First-principles data

| Formula | Space group | Method | Main component V$_{zz}$ of the EFG tensor at Sn [×10²¹ V/m²] | Asymmetry parameter η of the Sn EFG tensor |
|---|---|---|---|---|
| LaRhSn | C2/m | r2SCAN | -16.0 | 0.75 |